Computed values

Compound & Symmetry & System & Theory & Remark & Isotropic ⁹¹Zr HFCC [MHz] \\
\hline
monoclinic ZrO2 & P21/c & Ca on Zr's site next to F on O's site, charge 0, spin 1/2, on the O site with 3 Zr at a mean 2.09 Å, about C1 symmetry, nucleus: Zr with 7 O at 2.04 to 2.35 Å, 2.06 Å from the atom with the most spin & DFT-HSE06 & this charge is never the stable one; the isotropic part is numerically unsure by about 3 MHz; the isotropic part lacks core polarization & 16.5 \\